Computed values

r²SCAN predicts that the complex formed by substitutional hafnium on the yttrium site and substitutional nitrogen on the oxygen site (Hf_Y–N_O) in cubic yttrium sesquioxide (q = +1, point group C1) has a N–Hf bond length at the defect of 2.131 Å and a total spin moment m_spin of 1 μB.